As6CoPd [C2/m], Ge on the As site (site 3 of 4), on 1 of 24 sublattice sites | OFR2 | density of states within about 0.4 eV of the Fermi level: 0.357 states/eV per atom
Pb6S5Se [P-3m1], N substituting for S (site 2 of 3), 1 in 15 | DD-PBE0 | theoretical widest gap near the Fermi level: 0.405 eV
Pd2SbSr [Pnma], (010) facet, 10.6 Å thin film | PBEsol | surface energy: 1.12 J/m2
AsCo2PSr [I4mm], (100) facet, 7.6 Å thin film | LDA | work function: 4.22 eV
Pt3Rh5 [P4/mmm], (110) facet, 9.6 Å thin film | HSEsol (remark: doubtful) | density of states within about 0.2 eV of the Fermi level: 1.085 states/eV per atom
Cl5Fr2STa [I4mm], Se on the Cl site (site 1 of 2), on 1 of 20 sublattice sites | PBEsol | net spin moment of the cell: 1.001 μB | largest spin moment on one atom: 0.486 μB
Pt7PdGe3Si5 [Pm], neutral Pt vacancy (next to 4 Ge, 4 Pt and 2 Si), 32-atom cell, from the pure elements | PBEsol | formation energy: 1.14 eV
Ba2CuO3 [Immm] | optB88-vdW+U (remark: doubtful: a missing or small moment may come from starting with too little spin, or none) | density of states within about 0.4 eV of the Fermi level: 0.131 states/eV per atom
HfNbO4 [P-42_1m], F on the O site (next to 2 Hf and 1 Nb), on 1 of 16 sublattice sites | PBEsol | substitution energy: 0.65 eV
Au15Ca12Ga [R-3] | optB88-vdW | density of states within about 0.4 eV of the Fermi level: 0.458 states/eV per atom
In4Ga3N7 [Cm], C substituting for N (site 6 of 7), 1 in 21 | PET-OMat-S (machine-learned potential) | substitution energy: 2.86 eV
pyrite-type N2Pt | PBEsol | theoretical widest gap near the Fermi level: 1.611 eV | theoretical gap between filled and empty levels: 1.611 eV
HfSe3Tl2 [P2_1/m], 2D slab, layer count 1 | HSE06 | ionization energy: 4.33 eV
In2AlN3 [P3m1] | r2SCAN | lattice constant a: 3.391 Å | lattice constant c: 16.69 Å
Ti4Pd4Zn [I4/mmm] | HSE06 | density of states within about 0.2 eV of the Fermi level: 0.534 states/eV per atom
Ag2Ba3Mg [P4/mmm], (110) facet, 5.7 Å thin film | r2SCAN | density of states within about 0.2 eV of the Fermi level: 0.941 states/eV per atom